{"formula": "HfCrPd6", "sg": "P4/mmm", "xc": "WC", "density of states within about 0.2 eV of the Fermi level [states/eV per atom]": 0.896, "spin polarisation near the Fermi level [%]": 64.85, "largest spin moment on one atom [μB]": 2.961}
{"formula": "Cs2LiVI6", "sg": "P-3m1", "xc": "vdW-DF2", "density of states within about 0.2 eV of the Fermi level [states/eV per atom]": 0.719, "spin polarisation near the Fermi level [%]": 99.30, "largest spin moment on one atom [μB]": 2.186}
{"formula": "Ag6Cu", "sg": "C2/m", "case": "+5.4% shear strain between [100] and [010]", "xc": "vdW-DF2", "remark": "doubtful", "density of states within about 0.2 eV of the Fermi level [states/eV per atom]": 0.251}
{"formula": "Al3Cu4", "sg": "I4/mmm", "case": "[001] axis strained uniaxially by +1%", "xc": "PBEsol", "density of states within about 0.2 eV of the Fermi level [states/eV per atom]": 0.192, "energy relative to the unstrained cell [meV/atom]": 0.463}
{"formula": "MoInOF2", "sg": "P4/mmm", "xc": "LDA+SOC", "density of states within about 0.2 eV of the Fermi level [states/eV per atom]": 0.595}
{"formula": "Ti2Mo2Ru", "sg": "I4/mmm", "xc": "HSE06", "density of states within about 0.2 eV of the Fermi level [states/eV per atom]": 0.366}
{"formula": "In3AlN3Sb", "sg": "Pm", "xc": "r2SCAN", "density of states within about 0.2 eV of the Fermi level [states/eV per atom]": 0.172}
{"formula": "CuAl4Sb4Te", "sg": "Cm", "xc": "HSE06", "density of states within about 0.2 eV of the Fermi level [states/eV per atom]": 0.227}